RuCu2Al6 (10-11) (space group P-3m1, no. 164), d_slab = 9.9 Å by optB88-vdW => density of states within about 0.2 eV of the Fermi energy 0.492 states/eV per atom
Pd2ZnIn2, (100)-oriented film, approximately 10 Å thick, indexed in the ordered unit cell, with Tl on the outermost In sites by r²SCAN-L => density of states within about 0.2 eV of the Fermi energy 0.422 states/eV per atom
MnZrS3 (space group P21/m) by PBEsol => density of states within about 0.2 eV of the Fermi energy 0.302 states/eV per atom, spin polarization near the Fermi level 58.49 %, largest on-site spin moment 3.941 μ_B
MgSc4Ag (space group P4/mmm), (110) surface, 9.2 Å film by HSE06 => density of states within about 0.2 eV of the Fermi energy 0.875 states/eV per atom
La6Ag5Al, (010)-oriented film, ~8 Å slab cut parallel to {110} of the cubic parent structure, with Mg occupying the outermost Ag sites by PBEsol+D3(BJ) (remark: doubtful) => density of states within about 0.2 eV of the Fermi energy 1.226 states/eV per atom
LaRu2GeP (100) (space group I4mm, no. 107), d_slab = 4.1 Å by r2SCAN (remark: doubtful) => density of states within about 0.2 eV of the Fermi energy 0.787 states/eV per atom
CuAl4 (0001) (space group R-3m, no. 166), d_slab = 11.1 Å by HISS => density of states within about 0.2 eV of the Fermi energy 0.248 states/eV per atom
Ag5In4 (space group P-1), (010) surface, 9.1 Å film by PBEsol => density of states within about 0.2 eV of the Fermi energy 0.356 states/eV per atom
TiIrAl2 (100) (space group I-4m2, no. 119), d_slab = 9.7 Å by vdW-DF-cx => density of states within about 0.2 eV of the Fermi energy 0.627 states/eV per atom
InGa4Bi, (11-20)-oriented film, around 7 angstroms thick, outermost gallium swapped out for zinc by r2SCAN => density of states within about 0.2 eV of the Fermi energy 0.443 states/eV per atom
Ta4WRu, (110) film, about 9 Å thick by HSE12s => density of states within about 0.2 eV of the Fermi energy 0.580 states/eV per atom
TiMoAl4, (001)-oriented film, ~12 Å thick ({001} of the parent tetragonal lattice), outermost Ti replaced by Cu by r2SCAN => density of states within about 0.2 eV of the Fermi energy 0.714 states/eV per atom
Sn5Se5S (100) (space group C2/m, no. 12), d_slab = 12.2 Å by r²SCAN+SOC => density of states within about 0.2 eV of the Fermi energy 0.497 states/eV per atom
MgSc3In2, (10-10)-oriented film, ~9 Å slab cut parallel to {211} of the cubic parent structure, with Al occupying the outermost In sites by r2SCAN => density of states within about 0.2 eV of the Fermi energy 0.983 states/eV per atom
niobium(II) oxide (NbO), (110)-oriented film, around 10 angstroms thick, outermost niobium swapped out for antimony by r²SCAN+rVV10 => density of states within about 0.2 eV of the Fermi energy 0.489 states/eV per atom
Y2ZrSb3 (space group I4/mmm, no. 139) by r²SCAN+SOC => density of states within about 0.2 eV of the Fermi energy 0.365 states/eV per atom
B2 RhGa (110) (space group Pm-3m, no. 221), d_slab = 10.6 Å by WC => density of states within about 0.2 eV of the Fermi energy 0.373 states/eV per atom
Ni4Zn, (110)-oriented film, ~12 Å slab cut parallel to {210} of the cubic parent structure, with Cu occupying the outermost Ni sites by HSE06 => density of states within about 0.2 eV of the Fermi energy 0.266 states/eV per atom, spin polarization near the Fermi level -0.40 %, largest on-site spin moment 0.850 μ_B
Hf2Co2Zn (space group Immm, no. 71) by LDA => density of states within about 0.2 eV of the Fermi energy 0.868 states/eV per atom
BaAu (100) (space group Pnma, no. 62), d_slab = 4.1 Å by PBEsol (remark: doubtful) => density of states within about 0.2 eV of the Fermi energy 1.452 states/eV per atom
Ta2WMo6, (100) film, about 12 Å thick (on the ordered crystal's own axes), with Co for the outermost Mo by PBEsol => density of states within about 0.2 eV of the Fermi energy 0.795 states/eV per atom
HfGeTe (100) (space group P4/nmm, no. 129), d_slab = 3.8 Å by r2SCAN => density of states within about 0.2 eV of the Fermi energy 0.651 states/eV per atom
TaSn3S4Se4 (space group Pm, no. 6), nanosheet, 3 monolayers by rVV10 (remark: doubtful) => density of states within about 0.2 eV of the Fermi energy 0.250 states/eV per atom
La3AuGa2 (110) (space group P4/mmm, no. 123), d_slab = 10.6 Å by PBEsol => density of states within about 0.2 eV of the Fermi energy 0.994 states/eV per atom